compound, space group, case, functional, remark, result
β-Si3N4(0001) with 6.0 NH2 and 6.0 NH per nm², -, "band of the C-H stretch of CH3 bonded to N (one mode per cell) at the reacting site after the step N-Hf(NH2)(NEtMe)2* + NH3 → N-Hf(NH2)2(NEtMe)* + HNEtMe (earlier: Hf(NEtMe)4 binds at N-H and loses NEtMe as HNEtMe, then NH3 replaces the grafted group's NEtMe with NH2, releasing HNEtMe), 1.5 nm² cell", r²SCAN+rVV10, such values missed their lab check in r2SCAN+rVV10; the product may have lower forms, ω_harm 2957 1/cm; Morse-corrected vibrational frequency 2828 1/cm; vibrational wavenumber in the harmonic approximation with hydrogen exchanged for deuterium 2185 1/cm
a Ge vacancy near the interface of SiO2 on Si0.5Ge0.5(001) strained to Si, -, "9.0 Å into the Si0.5Ge0.5 from interface 2, at a site bonded to 2 Ge + 2 Si, Fermi level at the VBM of Si0.5Ge0.5, against Ge", HISS, one site in one model; the defect moves or rebonds away from this site; not checked against measurements, "formation energy, charge state -3 6.45 eV"
reaction CH4* → CH3* + H* on Si-terminated IrSi(011) (axes b < a < c) precovered with 8.9 CH3 per nm², -, 1.57 nm² cell, r²SCAN+rVV10//rev-vdW-DF2, "the same calculation in rev-vdW-DF2 missed its lab check on clean surfaces' barriers; the layer has a lower arrangement that the search missed; counts from the reactant's rearranged layer; the top may be too high, as its layer is in a higher form than the reactant's", "reverse activation barrier from the separately adsorbed products 1.61 eV; ETS relative to the gas-phase reactant 1.74 eV; coverage-induced shift of the transition-state energy from its clean-surface value, both relative to the gas phase 0.99 eV"
α-cristobalite SiO2(101) slab bearing 4.9 single silanols (≡Si-OH) per square nanometer of surface, -, "band of the torsion of NH2 bonded to Mo (mixed with the skeletal bend at Mo bonded to two Cl, N and two O; wag of NH2 bonded to Mo; one mode per cell) at the reacting site after the step O-MoOCl3* + NH3 → O-MoOCl2(NH2)* + HCl (earlier: MoOCl4 binds at O-H and loses Cl as HCl), 1.6 nm² cell", r²SCAN+rVV10, "the product may have lower forms; less sure, as it couples to atoms that were held", contribution of the assigned motion to the band 49 %
Si2N2O, "Cmc21, #36", "B–B complex (B_Si–B_Si), charge -1, spin 1/2, about C1 symmetry, nucleus: B with 1 O at 1.47 Å and 3 N at 1.55 to 1.69 Å, part of the defect, 1.69 Å from the atom with the most spin", PBEsol on HSE06 geometries, -, isotropic hyperfine parameter a for ¹¹B -13.0 MHz; axial part b of the boron-11 hyperfine tensor (where A∥ = a + 2b) 1.62 MHz; boron-11 quadrupole coupling constant (QCC) 0.62 MHz; spin density integrated over the atom's Voronoi cell -0.008 electrons
amorphous In-Ga-Zn oxide (In:Ga:Zn = 2:3:1), -, "Ga atom (bonded to 4 O; 2.97 Å from the defect) at interstitial H (charge -1; as H on metal; nearest metals In at 1.9 Å, In at 1.9 Å, In at 2.8 Å, Ga at 3.0 Å and Ga at 3.1 Å)", r²SCAN, "not checked against measurements; a learned potential made the glass; usually not the lowest form at this charge; includes a lasting rearrangement of the glass; without the cell's charged background, about 0.2 eV higher per unit of positive charge; with the core hole its sign may differ", initial-state Ga 1s core-level binding energy shift relative to the Ga average in the defect-free film 0.01 eV; change in the atom's initial-state Ga 1s binding energy on introducing the defect 0.02 eV
a-GaZnO (Ga:Zn = 1:5), -, "Zn atom (bonded to 4 O; 3.90 Å from the defect) at an O vacancy holding one H (charge +1; as H on metal; the missing O was bonded to 1 Ga and 3 Zn; nearest metals Zn at 1.9 Å, Ga at 2.0 Å, Zn at 2.0 Å, Zn at 2.4 Å and Zn at 3.1 Å)", r²SCAN, "not checked against measurements; a learned potential made the glass; without the cell's charged background, about 0.2 eV higher per unit of positive charge; with the core hole its sign may differ", initial-state Zn 1s core-level binding energy shift relative to the Zn average in the defect-free film -0.12 eV; change in the atom's initial-state Zn 1s binding energy on introducing the defect -0.32 eV
AuAl2, Fm-3m, "Ag migration by the vacancy mechanism, on Al's site, paired with a vacancy of Al", RPBE on r²SCAN geometries, the same calculation in r2SCAN missed its lab check, extrinsic diffusion activation energy (fixed vacancy concentration) 0.78 eV
gaseous Hf(NH2)2(NMe2)2, -, name: diamidobis(dimethylamido)hafnium, G0W0@ωB97X-D3(BJ)//ωB97X-D3(BJ), not checked against measurements, "electron binding energy of occupied level 13, numbered downward from the highest with degenerate levels taken together 15.7 eV; electron binding energy of occupied level 14, numbered downward from the highest with degenerate levels taken together 19.7 eV; electron binding energy of occupied level 15, numbered downward from the highest with degenerate levels taken together 22.7 eV; electron binding energy of occupied level 16, numbered downward from the highest with degenerate levels taken together 25.1 eV; electron binding energy of occupied level 17, numbered downward from the highest with degenerate levels taken together 26.9 eV; electron binding energy of occupied level 18, numbered downward from the highest with degenerate levels taken together 39.4 eV"
InGaZnO4, "P2/m, #10", "vacancy–Zn complex (V_O–Zn_Ga), Ga and Zn ordered in rows, charge 0, spin 1/2, on the O site with 2 Ga and 2 Zn at a mean 1.99 Å, about Cs symmetry, nucleus: Ga with 5 O at 1.86 to 2.17 Å, 3.35 Å from the atom with the most spin, mean of 2 alike", HSE06, this charge is never the stable one, ⁶⁹Ga quadrupolar coupling constant CQ 10.6 MHz; η_EFG 0.24; spin density integrated over the atom's Voronoi cell 0.002 electrons; s-orbital spin population in the atom's PAW sphere 0.002 electrons; p-orbital spin population in the atom's PAW sphere 0.001 electrons
"In-Ga-Zn oxide (amorphous, 1:2:1 metal atomic ratio)", -, "H atom (of a hydroxyl; nearest O at 0.970 and 2.20 Å; its O has Ga at 1.93 Å (which has 5 O), Ga at 1.93 Å (4 O)) at interstitial H (charge +1; as a hydroxyl; nearest metals Ga at 2.5 Å, Ga at 2.5 Å, Zn at 2.9 Å, In at 3.0 Å and In at 4.0 Å)", r²SCAN, "such values missed their lab check, which had only other elements; a learned potential made the glass; includes a lasting rearrangement of the glass", C_Q(²H) 0.282 MHz; quadrupolar asymmetry 0.09
interstitial H in amorphous In-Ti oxide (In:Ti = 5:1), -, -, HSE06, a learned potential made the glass; not checked against measurements; only 6 of 18 sites gave a value, "σ_sites of the minimum single-hop barrier for H moving from a metal to a hydroxyl, q = -1 0.39 eV"